DFT results

Ag₃YCl₆ (space group R3̄)
functional: r²SCAN+rVV10
density: 4.31 g/cm³
energy above competing phases: 22 meV/atom
cohesive energy: 3.63 eV/atom

BeHgGeS₄ (space group I4̄)
functional: DFT-r2SCAN
density: 4.63 g/cm³
energy above competing phases: 27 meV/atom
cohesive energy: 3.41 eV/atom

InTlO₂Cl₂ (space group P2₁/m)
functional: r²SCAN+rVV10
density: 5.80 g/cm³

ordered CrAs₀.₅P₀.₅ (space group Pmma)
functional: DFT-r2SCAN
density: 5.59 g/cm³
energy above competing phases: 29 meV/atom
cohesive energy: 3.77 eV/atom
states at Fermi level: 0.34 per eV per atom

Rh₂Sb (space group Pnma)
functional: DFT-r2SCAN
density: 11.28 g/cm³
cohesive energy: 4.85 eV/atom
states at Fermi level: 0.62 per eV per atom

ScAlB₂O₆ (space group R3̄)
functional: DFT-r2SCAN
density: 3.53 g/cm³
energy above competing phases: 2 meV/atom
cohesive energy: 6.82 eV/atom

PmLiF₄ (space group I4₁/a)
functional: DFT-r2SCAN
density: 4.94 g/cm³
energy above competing phases: 19 meV/atom

YbHCl (space group P4/nmm)
functional: DFT-r2SCAN
density: 7.17 g/cm³
energy above competing phases: -28 meV/atom
cohesive energy: 3.58 eV/atom
observed: density = 6.875 g/cm³ (PbFCl type (matlockite), single crystal, X-ray density, single-crystal X-ray diffraction)

ordered K₀.₈₇₅Li₀.₁₂₅ScCl₂F₂ (space group Fmm2), non-spin-polarized
functional: DFT-r2SCAN
density: 2.38 g/cm³
cohesive energy: 4.74 eV/atom

half-Heusler SnCuMg
functional: DFT-r2SCAN
density: 5.83 g/cm³
energy above competing phases: -34 meV/atom
cohesive energy: 3.13 eV/atom
states at Fermi level: 0.34 per eV per atom

Mo₅SiB₂ (space group I4/mcm)
functional: DFT-r2SCAN
density: 8.74 g/cm³
energy above competing phases: 2 meV/atom
cohesive energy: 6.06 eV/atom
states at Fermi level: 0.57 per eV per atom
observed: density = 8.8 g/cm³ (T2, tetragonal D8)

grossite Al₄CaO₇
functional: DFT-r2SCAN
density: 2.90 g/cm³
energy above competing phases: 2 meV/atom
cohesive energy: 6.34 eV/atom
observed: density = 2.91 g/cm³ (printed as relative density)

NaAs₄O₆Br (space group R3m)
functional: vdW-DF3-opt2
density: 3.90 g/cm³
energy above competing phases: 30 meV/atom

Cu11Sb3 (space group Amm2)
functional: DFT-r2SCAN
density: 9.04 g/cm³
energy above competing phases: 86 meV/atom
cohesive energy: 3.52 eV/atom
states at Fermi level: 0.21 per eV per atom

tetragonal Fe2B (space group I4/mcm)
functional: DFT-r2SCAN
density: 7.41 g/cm³
energy above competing phases: -28 meV/atom
cohesive energy: 5.42 eV/atom
states at Fermi level: 0.50 per eV per atom
observed: density = 7.3 g/cm³ (298 K)

Mo₂Ta₃CaN₄ (space group P2₁/m)
functional: DFT-PBE
density: 11.21 g/cm³
energy above competing phases: 61 meV/atom
cohesive energy: 6.89 eV/atom
states at Fermi level: 0.33 per eV per atom

Al₃LiB₂O₈ (space group Pmc2₁)
functional: DFT-r2SCAN
density: 3.48 g/cm³
cohesive energy: 6.34 eV/atom

Bi2AcO4I (space group P4/mmm)
functional: r²SCAN+D4
density: 8.66 g/cm³

defect chalcopyrite CdGa2Se4 (space group I-4)
functional: optB86b-vdW
density: 5.22 g/cm³
energy above competing phases: -16 meV/atom
observed: density = 5.32 g/cm³ (defect chalcopyrite)

Be₂Ni₂La (space group I4/mmm)
functional: DFT-r2SCAN
density: 6.16 g/cm³
cohesive energy: 4.38 eV/atom
states at Fermi level: 0.544 per eV per atom

BiPbKF₆ (space group P6̄)
functional: DFT-r2SCAN
density: 6.97 g/cm³
energy above competing phases: 2 meV/atom

Dy₃Na₇Cl₁₆ (space group P1̄)
functional: DFT-r2SCAN
density: 2.89 g/cm³
energy above competing phases: 11 meV/atom

AgCa (space group Cmcm)
functional: DFT-r2SCAN
density: 4.58 g/cm³
energy above competing phases: -31 meV/atom
cohesive energy: 2.78 eV/atom
states at Fermi level: 0.62 per eV per atom

MgAu8 (space group C2/m)
functional: DFT-r2SCAN
density: 16.88 g/cm³
states at Fermi level: 0.29 per eV per atom

rocksalt SrS
functional: DFT-r2SCAN
density: 3.60 g/cm³
cohesive energy: 4.84 eV/atom
observed: density = 3.7 g/cm³ (cubic, 288 K), cohesive energy = 4.65 eV per atom (from formation heats)

Bi2Zr2S7 (space group R-3m)
functional: r²SCAN+rVV10
density: 5.10 g/cm³
energy above competing phases: 54 meV/atom
cohesive energy: 4.64 eV/atom

GaTeCl (space group Pnnm)
functional: r²SCAN+rVV10
density: 4.49 g/cm³
energy above competing phases: -53 meV/atom
cohesive energy: 3.16 eV/atom
observed: GaTeCl (phase not stated): density = 4.17 g/cm³

SnTi₃LaSb₃ (space group Fmm2)
functional: DFT-r2SCAN
density: 6.88 g/cm³
energy above competing phases: 43 meV/atom
cohesive energy: 4.33 eV/atom
states at Fermi level: 0.37 per eV per atom

ZrPS (space group Immm)
functional: DFT-PBE
density: 4.72 g/cm³
energy above competing phases: -23 meV/atom
cohesive energy: 5.56 eV/atom
states at Fermi level: 0.16 per eV per atom

Ni₄Pr₃Ba (space group P2/c), non-spin-polarized
functional: DFT-r2SCAN
density: 6.81 g/cm³
states at Fermi level: 0.763 per eV per atom

Pd₂BaSi (space group Pnma)
functional: DFT-r2SCAN
density: 7.52 g/cm³
energy above competing phases: 108 meV/atom
cohesive energy: 4.37 eV/atom
states at Fermi level: 0.46 per eV per atom

ZrSe₂ (space group Fd3̄m)
functional: r²SCAN+rVV10
density: 5.30 g/cm³
cohesive energy: 5.35 eV/atom
observed: ZrSe2 (P-3m1): cohesive energy = 5.09 eV per atom (heats of formation); ZrSe2 (hexagonal, P-3m1): density = 5.48 g/cm³